Calculated properties

formula	space group	case	method	remark	result
Cu4TiTe4	I-42m	+1.5% uniaxial strain along [110]	GLLB-SC	-	calculated band gap 1.57 eV
RbMgSbI6	P312	-	HSE06 hybrid DFT	without LO-TO splitting	highest zone-center phonon 209 cm⁻¹
Ca2AlSbO6	C2/m	-	mBJ	-	calculated band gap 4.69 eV
CdAlInO4	#74	-	MACE-MPA-0 (machine-learned potential)	-	bulk modulus 142 GPa